Calculations on OsPdBi (space group F-43m) with r2SCAN meta-GGA yield a mean atomic volume of 20.2 Å³ per atom.

Calculations on K2BiRuO6 (space group Fm-3m) with TM yield a mean atomic volume of 14.6 Å³ per atom.

Calculations on HgAsOSe (space group C2) with DFT-LDA yield a mean atomic volume of 19.4 Å³ per atom.

With r2SCAN meta-GGA, we obtain for Pt3Hf2 (space group I4/mmm) a mean atomic volume of 17.6 Å³ per atom.

With DFT-LDA, we obtain for InW3 (space group Pm-3n) a mean atomic volume of 16.1 Å³ per atom.

With r2SCAN+D3(BJ), we obtain for 1T-zirconium ditelluride (space group P-3m1) ([11-20] axis strained uniaxially by +1%) a mean atomic volume of 30.9 Å³ per atom.

With r2SCAN+rVV10, we obtain for ordered Sr0.5Ca0.5GeSe2 (space group P2/m) ((001) plane strained biaxially by -1.2%) a mean atomic volume of 25.0 Å³ per atom.

With DFT (PBEsol), we obtain for GaNiFeMn (space group F-43m) (P = 5 GPa) a mean atomic volume of 11.1 Å³ per atom.

With r2SCAN meta-GGA, we obtain for ordered Hf0.75Ti0.25P (space group P3m1) a mean atomic volume of 17.4 Å³ per atom.

With DFT (PBEsol), we obtain for Al2InN3 (space group P3m1) a mean atomic volume of 12.0 Å³ per atom.

With DFT-LDA, we obtain for InTiGa2 (space group P4/mmm) a mean atomic volume of 16.6 Å³ per atom.

With TM, we obtain for TaSn3C (space group Pm-3m) a mean atomic volume of 19.2 Å³ per atom.